DFT results

| Compound | Space group | Functional | Mean atomic volume [Å³/atom] |
|---|---|---|---|
| CaPt3Ag2 | P6/mmm | r2SCAN | 19.0 |